## NaCuF3 (001) surface [Pnma, no. 62], film 8.1 angstroms in thickness
HSE12s results
E_vac − E_VBM: 8.7 eV